Computed values

[rev-vdW-DF2+U] Rb2Cu2Ti2P3N (Fmm2) (remark: doubtful: it includes the strain energy of another functional's geometry): energy of mixing from RbCuTiN2 and RbCuTiP2 in the P-4m2 structure = -23.67 meV/atom